Calculations on a parallel bilayer of HfSe2 on ZrSe2 in AbC AbC stacking (sites lettered from the bottom, anions in capitals, strained to a common lattice) with optB86b-vdW (remark: not checked against measurements) yield an electrostatic potential of the top vacuum region relative to the bottom one of 52.5 mV, a rigid-layer shear mode frequency of 16.9 cm-1 and an interlayer breathing mode of rigid layers of 31.0 cm-1.

With HSE06-D3(BJ) on r2SCAN+rVV10 geometries, we obtain for a 4-layer stack of InSe in AbbA BaaB AccA CaaC stacking (stacking written from the bottom layer up, anion sites capitalized) (remark: not checked against measurements) an electrostatic potential of the top vacuum region relative to the bottom one of 0.6 mV and an OOP 2D polarization (positive when pointing up) of 0.005 pC/m.

With HSE06-D3(BJ) on r2SCAN+rVV10 geometries, we obtain for a bilayer of MoSSe (Se-Mo-S from the bottom) on WSe2 in AbA AcA stacking (stacking sequence read from the bottom up, capital letters denote anions, lattice-matched by strain) (remark: not checked against measurements) an electrostatic potential of the top vacuum region relative to the bottom one of -779.5 mV.

With rev-vdW-DF2, we obtain for a parallel bilayer of MoSe2 on WSe2 in AbA AbA stacking (stacking sequence read from the bottom up, capital letters denote anions, lattice-matched by strain) (remark: not checked against measurements) an electrostatic potential of the top vacuum region relative to the bottom one of -19.6 mV.

With HSE06-D3(BJ) on r2SCAN+rVV10 geometries, we obtain for 2L Ga2Se3 (α-In2Se3 type, fourfold sides inward, AcBbA BcCaB) (stacking written from the bottom layer up, anion sites capitalized) (remark: not checked against measurements) an electrostatic potential of the top vacuum region relative to the bottom one of -13.9 mV.

Calculations on a bilayer of H-WSTe (S-W-Te from the bottom) on MoSe2 midway between AbA BcB and AbA CaC stacking (sites lettered from the bottom, anions in capitals, strained to a common lattice) with HSE06-D3(BJ) on r2SCAN+rVV10 geometries (remark: not checked against measurements) yield an electrostatic potential of the top vacuum region relative to the bottom one of 1491.6 mV.

With HSE06-D3(BJ) on r2SCAN+rVV10 geometries, we obtain for a parallel bilayer of PtSe2 on SnS2 in AbC CaB stacking (stacking sequence read from the bottom up, capital letters denote anions, lattice-matched by strain) (remark: not checked against measurements) an electrostatic potential of the top vacuum region relative to the bottom one of -46.2 mV.

With rev-vdW-DF2, we obtain for a rhombohedral-stacked WSe2 bilayer in the AbA BcB configuration (with -4% biaxial strain applied, stacking notation starts at the bottom, capitals mark anions) (remark: not checked against measurements) an electrostatic potential of the top vacuum region relative to the bottom one of -37.0 mV, a rigid-layer shear mode frequency of 14.0 cm-1, an interlayer breathing mode of rigid layers of 24.9 cm-1, an energy difference between the two topmost valence bands at K of 43 meV and a ⟨φ⟩_top − ⟨φ⟩_bottom (layer averages of the electrostatic potential at the atoms) of -34.1 mV.

Calculations on a 5-layer stack of WS2 in AbA CaC BcB CaC AbA stacking (stacking written from the bottom layer up, anion sites capitalized) with HSE06-D3(BJ) on r2SCAN+rVV10 geometries (remark: not checked against measurements) yield an electrostatic potential of the top vacuum region relative to the bottom one of 0.0 mV and an OOP 2D polarization (positive when pointing up) of 0.000 pC/m.

Calculations on a parallel bilayer of PtSe2 on HfS2 midway between AbC AbC and AbC BcA stacking (stacking sequence read from the bottom up, capital letters denote anions, lattice-matched by strain) with optB86b-vdW (remark: not checked against measurements) yield an electrostatic potential of the top vacuum region relative to the bottom one of 26.9 mV.

Calculations on a 5-layer stack of MoS2 in AbA BcB CbC AcA CaC stacking (stacking written from the bottom layer up, anion sites capitalized) with HSE06-D3(BJ) on r2SCAN+rVV10 geometries (remark: not checked against measurements) yield an electrostatic potential of the top vacuum region relative to the bottom one of 0.9 mV and an OOP 2D polarization (positive when pointing up) of 0.008 pC/m.

With rev-vdW-DF2, we obtain for a parallel bilayer of GaSe-type AlTe on InSe in AbbA CaaC stacking (stacking sequence read from the bottom up, capital letters denote anions, lattice-matched by strain) (remark: not checked against measurements) an electrostatic potential of the top vacuum region relative to the bottom one of 187.0 mV, a rigid-layer shear mode frequency of 13.4 cm-1 and an interlayer breathing mode of rigid layers of 23.9 cm-1.